First-principles data

According to DFT (r2SCAN), amorphous Co71P18Mo6B5 (remark: a learned potential made the glass) has a cv (harmonic, 100 K) of 0.227 J/(g K), a cv (harmonic, 150 K) of 0.315 J/(g K), a cv (harmonic, 200 K) of 0.365 J/(g K), a cv (harmonic, 250 K) of 0.394 J/(g K), a cv (harmonic, 300 K) of 0.413 J/(g K) and a cv (harmonic, 400 K) of 0.434 J/(g K). According to r²SCAN+rVV10, a-(SnO2)0.852(In2O3)0.093(SiO2)0.055 (remark: a learned potential made the glass) has a cv (harmonic, 500 K) of 0.447 J/(g K) and a cv (harmonic, 600 K) of 0.463 J/(g K). At the r²SCAN+rVV10 level, amorphous In85Si8Mg7 oxide (remark: a learned potential made the glass) shows a cv (harmonic, 500 K) of 0.448 J/(g K) and a cv (harmonic, 600 K) of 0.461 J/(g K). According to r²SCAN+rVV10, a-(Y2O3)0.333(SiO2)0.387(ZrO2)0.28 (remark: a learned potential made the glass) has a cv (harmonic, 500 K) of 0.598 J/(g K) and a cv (harmonic, 600 K) of 0.622 J/(g K). At the r²SCAN+rVV10 level, amorphous Ge40Se39S21 (remark: a learned potential made the glass) shows a cv (harmonic, 100 K) of 0.237 J/(g K), a cv (harmonic, 150 K) of 0.292 J/(g K), a cv (harmonic, 200 K) of 0.322 J/(g K), a cv (harmonic, 250 K) of 0.338 J/(g K), a cv (harmonic, 300 K) of 0.348 J/(g K) and a cv (harmonic, 400 K) of 0.359 J/(g K). According to r²SCAN+rVV10, a-Ge26As38Se36 (remark: a learned potential made the glass) has a cv (harmonic, 100 K) of 0.219 J/(g K), a cv (harmonic, 150 K) of 0.268 J/(g K), a cv (harmonic, 200 K) of 0.291 J/(g K), a cv (harmonic, 250 K) of 0.304 J/(g K), a cv (harmonic, 300 K) of 0.311 J/(g K) and a cv (harmonic, 400 K) of 0.319 J/(g K). At the DFT (r2SCAN) level, amorphous Fe51Ge49 (remark: a learned potential made the glass; some cells are partly ordered) shows a cv (harmonic, 500 K) of 0.380 J/(g K) and a cv (harmonic, 600 K) of 0.383 J/(g K). At the r²SCAN+rVV10 level, amorphous Ba39Al33Si18B10 oxynitride with 34% N (remark: a learned potential made the glass) shows a cv (harmonic, 500 K) of 0.533 J/(g K) and a cv (harmonic, 600 K) of 0.557 J/(g K).